formula  symmetry  theory  atomic volume [A^3/atom]
LiAlSe2O8  C2/m  r²SCAN  11.6